Relaxed structures from a DFT study of B on Mg's site next to F on O's site in MgO (Fm-3m)

They can include metastable forms, forms that only their symmetry keeps from distorting, and reference structures, such as a clean host or a free molecule. Many lattices were held, and may come from another functional. Learned potentials proposed many of the starting structures, and made any amorphous part.

A supercell with the defect (1 B, 1 F, 38 Mg and 38 O atoms, charge +2), relaxed in r2SCAN:
78
Lattice="-6.3057 4.2038 -6.3057 4.2038 6.3057 -6.3057 6.3057 -4.2038 -6.3057" pbc="T T T"
Mg 2.173 4.206 -14.667
O 4.235 4.201 -14.73
Mg 6.303 4.201 -14.741
O 2.084 6.289 -14.72
Mg 4.192 6.288 -14.693
O 4.233 2.093 -12.614
Mg 6.297 2.092 -12.613
O 8.422 2.099 -12.618
Mg 2.145 2.174 -12.607
O -0.07 2.438 -12.564
O 2.221 4.2 -12.631
Mg 4.226 4.203 -12.611
O 6.317 4.225 -12.618
Mg 2.043 6.249 -12.617
O 0.003 6.429 -12.632
Mg 0.015 8.439 -12.615
B -0.523 3.68 -12.082
O -0.085 4.116 -10.823
Mg 6.314 0.006 -10.606
Mg 2.143 4.194 -10.586
Mg 0 6.348 -10.589
O -0.006 0.003 -10.525
Mg 2.108 0.005 -10.517
O 4.218 0.005 -10.504
O 8.399 -0.007 -10.495
O -2.093 2.113 -10.522
O 2.085 2.103 -10.51
Mg 4.221 2.101 -10.507
O 6.312 2.091 -10.496
Mg 8.391 2.082 -10.492
O 4.222 4.202 -10.495
Mg 6.297 4.2 -10.494
O -2.096 6.28 -10.512
O 2.079 6.285 -10.514
Mg 4.18 6.301 -10.519
Mg -2.1 8.398 -10.505
O 0.003 8.437 -10.508
Mg 0.018 2 -10.404
Mg -2.207 4.223 -10.406
Mg 6.296 -2.139 -8.451
F 6.301 -0.007 -8.543
O 4.229 -2.075 -8.39
O 2.123 0.003 -8.372
Mg 4.165 -0.004 -8.45
Mg -2.113 2.099 -8.385
O -0.002 2.116 -8.407
Mg 2.121 2.103 -8.398
O 4.234 2.055 -8.391
Mg 6.313 2.179 -8.36
Mg -4.229 4.223 -8.387
O -2.087 4.215 -8.407
O 2.075 4.188 -8.447
Mg 4.2 4.2 -8.42
O 6.303 4.248 -8.417
O -4.249 6.329 -8.393
Mg -2.084 6.316 -8.406
O 0.01 6.273 -8.447
Mg 2.088 6.28 -8.438
Mg 0.005 4.201 -8.318
Mg 4.107 -2.205 -6.324
O 4.544 -0.068 -6.26
O -0.017 0.013 -6.306
Mg 1.987 0.01 -6.3
O -2.099 2.134 -6.31
Mg -0.024 2.088 -6.303
O 2.143 2.066 -6.307
Mg 4.28 2.133 -6.301
Mg -2.116 4.215 -6.303
O 0.02 4.199 -6.309
Mg 2.115 4.178 -6.308
O 4.187 4.197 -6.312
O -4.249 4.261 -6.305
Mg 4.194 6.197 -6.299
O 2.096 0.01 -4.223
Mg -2.108 2.099 -4.231
O -0.007 2.114 -4.198
Mg 2.098 2.118 -4.209
O -0.018 0.026 -2.07

A supercell with the defect (1 B, 1 F, 38 Mg and 38 O atoms, charge +2), relaxed in HSE06:
78
Lattice="-6.3057 4.2038 -6.3057 4.2038 6.3057 -6.3057 6.3057 -4.2038 -6.3057" pbc="T T T"
Mg 2.176 4.206 -14.666
O 4.236 4.201 -14.731
Mg 6.303 4.2 -14.742
O 2.085 6.289 -14.72
Mg 4.192 6.288 -14.693
O 4.234 2.092 -12.615
Mg 6.297 2.092 -12.613
O 8.422 2.099 -12.618
Mg 2.146 2.175 -12.606
O -0.072 2.441 -12.562
O 2.225 4.2 -12.632
Mg 4.227 4.203 -12.611
O 6.316 4.226 -12.618
Mg 2.042 6.248 -12.618
O 0.004 6.433 -12.632
Mg 0.016 8.44 -12.615
B -0.528 3.673 -12.078
O -0.087 4.114 -10.828
Mg 6.314 0.006 -10.607
Mg 2.144 4.193 -10.588
Mg -0.001 6.349 -10.591
O -0.006 0.003 -10.525
Mg 2.108 0.006 -10.518
O 4.218 0.005 -10.504
O 8.4 -0.007 -10.495
O -2.093 2.113 -10.522
O 2.085 2.103 -10.509
Mg 4.221 2.1 -10.507
O 6.313 2.092 -10.496
Mg 8.39 2.082 -10.491
O 4.223 4.202 -10.494
Mg 6.298 4.2 -10.494
O -2.096 6.28 -10.512
O 2.079 6.284 -10.514
Mg 4.18 6.301 -10.519
Mg -2.1 8.398 -10.505
O 0.003 8.438 -10.507
Mg 0.018 1.999 -10.403
Mg -2.208 4.223 -10.405
Mg 6.295 -2.141 -8.452
Mg 4.163 -0.005 -8.451
F 6.302 -0.006 -8.544
O 4.229 -2.074 -8.39
O 2.123 0.004 -8.371
Mg -2.113 2.099 -8.385
O -0.002 2.117 -8.407
Mg 2.121 2.104 -8.397
O 4.234 2.054 -8.39
Mg 6.313 2.182 -8.359
Mg -4.23 4.223 -8.387
O -2.086 4.215 -8.407
O 2.075 4.187 -8.449
Mg 4.2 4.2 -8.42
O 6.303 4.249 -8.418
O -4.25 6.329 -8.392
Mg -2.083 6.315 -8.406
O 0.01 6.272 -8.448
Mg 2.087 6.279 -8.439
Mg 0.005 4.2 -8.316
Mg 4.105 -2.206 -6.324
O 4.547 -0.07 -6.257
O -0.017 0.014 -6.306
Mg 1.985 0.011 -6.299
O -2.098 2.136 -6.31
Mg -0.024 2.088 -6.302
O 2.144 2.066 -6.306
Mg 4.282 2.134 -6.301
Mg -2.117 4.215 -6.303
O 0.021 4.199 -6.309
Mg 2.115 4.178 -6.308
O 4.186 4.198 -6.313
O -4.251 4.262 -6.305
Mg 4.193 6.196 -6.298
O 2.095 0.01 -4.224
Mg -2.108 2.099 -4.231
O -0.007 2.113 -4.198
Mg 2.098 2.118 -4.21
O -0.019 0.027 -2.069

A supercell with the defect (1 B, 1 F, 38 Mg and 38 O atoms, charge +2), relaxed in PBEsol:
78
Lattice="-6.3057 4.2038 -6.3057 4.2038 6.3057 -6.3057 6.3057 -4.2038 -6.3057" pbc="T T T"
O 4.198 6.308 -16.831
Mg 2.171 4.207 -14.667
O 4.234 4.201 -14.73
Mg 6.303 4.199 -14.741
O 2.085 6.29 -14.721
Mg 4.192 6.288 -14.693
O 4.232 2.093 -12.614
Mg 6.297 2.092 -12.614
O 8.423 2.099 -12.618
Mg 2.143 2.172 -12.606
O -0.063 2.44 -12.57
O 2.212 4.2 -12.631
Mg 4.224 4.203 -12.61
O 6.316 4.225 -12.618
Mg 2.042 6.25 -12.617
O 0.002 6.421 -12.631
Mg 0.014 8.438 -12.614
B -0.512 3.688 -12.088
O -0.079 4.122 -10.821
Mg 6.313 0.005 -10.605
Mg 2.14 4.195 -10.585
Mg -0.002 6.346 -10.587
Mg 2.109 0.004 -10.516
O 4.219 0.004 -10.503
O 8.398 -0.007 -10.493
O -2.09 2.116 -10.526
O 2.084 2.102 -10.509
Mg 4.219 2.101 -10.507
O 6.312 2.092 -10.495
Mg 8.392 2.082 -10.493
O 4.221 4.202 -10.495
Mg 6.297 4.199 -10.495
O -2.097 6.279 -10.512
O 2.079 6.285 -10.512
Mg 4.18 6.301 -10.518
Mg -2.101 8.398 -10.505
O 0.002 8.436 -10.508
Mg 0.018 2.002 -10.407
Mg -2.205 4.222 -10.409
F 6.302 -0.005 -8.536
O 4.229 -2.075 -8.389
Mg 6.297 -2.139 -8.448
O 2.122 0.002 -8.371
Mg 4.165 -0.005 -8.447
Mg -2.112 2.098 -8.385
O -0.002 2.116 -8.407
Mg 2.12 2.103 -8.398
O 4.232 2.055 -8.391
Mg 6.313 2.177 -8.36
Mg -4.228 4.222 -8.388
O -2.087 4.214 -8.407
O 2.075 4.188 -8.449
Mg 4.2 4.199 -8.419
O 6.303 4.247 -8.418
O -4.249 6.328 -8.393
Mg -2.087 6.316 -8.405
O 0.009 6.273 -8.448
Mg 2.088 6.281 -8.437
Mg 0.004 4.201 -8.324
Mg 4.11 -2.202 -6.323
O 4.546 -0.062 -6.265
O -0.019 0.013 -6.306
Mg 1.991 0.009 -6.3
O -2.099 2.132 -6.309
Mg -0.023 2.088 -6.303
O 2.144 2.066 -6.306
Mg 4.278 2.131 -6.301
Mg -2.116 4.214 -6.303
O 0.019 4.199 -6.31
Mg 2.114 4.178 -6.308
O 4.187 4.197 -6.312
O -4.249 4.262 -6.305
Mg 4.195 6.202 -6.299
O 2.095 0.008 -4.224
Mg -2.108 2.098 -4.229
O -0.007 2.114 -4.197
Mg 2.097 2.117 -4.208
O -0.018 0.026 -2.069

A supercell with the defect (1 B, 1 F, 38 Mg and 38 O atoms, charge +2), relaxed in RPBE:
78
Lattice="-6.3057 4.2038 -6.3057 4.2038 6.3057 -6.3057 6.3057 -4.2038 -6.3057" pbc="T T T"
O 4.199 6.308 -16.832
Mg 2.169 4.208 -14.667
O 4.234 4.201 -14.73
Mg 6.303 4.198 -14.74
O 2.086 6.291 -14.722
Mg 4.193 6.289 -14.694
O 4.231 2.094 -12.614
Mg 6.297 2.092 -12.615
O 8.423 2.099 -12.618
Mg 2.141 2.172 -12.606
O -0.061 2.436 -12.571
O 2.203 4.202 -12.631
Mg 4.222 4.205 -12.611
O 6.317 4.225 -12.618
Mg 2.043 6.252 -12.617
O 0.002 6.412 -12.632
Mg 0.013 8.437 -12.614
B -0.512 3.688 -12.087
O -0.076 4.125 -10.817
Mg 6.313 0.006 -10.605
Mg 2.138 4.196 -10.584
Mg -0.002 6.344 -10.587
Mg 2.11 0.004 -10.515
O 4.22 0.003 -10.502
O 8.398 -0.007 -10.493
O -2.09 2.115 -10.525
O 2.084 2.103 -10.509
Mg 4.218 2.102 -10.507
O 6.312 2.092 -10.495
Mg 8.392 2.083 -10.494
O 4.22 4.202 -10.495
Mg 6.297 4.198 -10.495
O -2.098 6.279 -10.512
O 2.079 6.286 -10.512
Mg 4.18 6.301 -10.517
Mg -2.101 8.398 -10.506
O 0.002 8.435 -10.508
Mg 0.019 2.002 -10.408
Mg -2.206 4.221 -10.409
F 6.306 -0.001 -8.523
O 2.075 4.188 -8.451
O 4.23 -2.075 -8.389
Mg 6.298 -2.139 -8.446
O 2.122 0.002 -8.372
Mg 4.165 -0.004 -8.445
Mg -2.112 2.097 -8.386
O -0.001 2.117 -8.407
Mg 2.121 2.103 -8.399
O 4.231 2.055 -8.391
Mg 6.313 2.175 -8.36
Mg -4.227 4.222 -8.389
O -2.087 4.213 -8.407
Mg 4.199 4.199 -8.418
O 6.303 4.247 -8.418
O -4.248 6.327 -8.393
Mg -2.089 6.316 -8.405
O 0.009 6.273 -8.45
Mg 2.089 6.282 -8.437
Mg 0.003 4.2 -8.331
Mg 4.111 -2.201 -6.322
O 4.542 -0.061 -6.266
O -0.02 0.013 -6.306
Mg 1.996 0.008 -6.299
O -2.099 2.13 -6.309
Mg -0.02 2.088 -6.303
O 2.145 2.065 -6.307
Mg 4.276 2.129 -6.301
Mg -2.116 4.214 -6.303
O 0.019 4.199 -6.312
Mg 2.114 4.179 -6.31
O 4.188 4.197 -6.313
O -4.248 4.263 -6.304
Mg 4.196 6.208 -6.299
O 2.094 0.008 -4.224
Mg -2.108 2.097 -4.228
O -0.006 2.115 -4.196
Mg 2.097 2.117 -4.208
O -0.017 0.026 -2.069
